First-principles data

Q: What does r²SCAN+D3(BJ)-ATM give for AgBaPdZn (space group R3m, No. 160)?
A: The mean density of states in a window of roughly ±0.2 eV centred on EF is 0.374 states/eV per atom and the avg. Fermi velocity vF is 5.962 10⁵ m/s.

Q: What does LDA give for the (100) surface of BaAuGe2 (space group Cmcm) (11.8 Å film)?
A: The mean density of states in a window of roughly ±0.2 eV centred on EF is 0.501 states/eV per atom.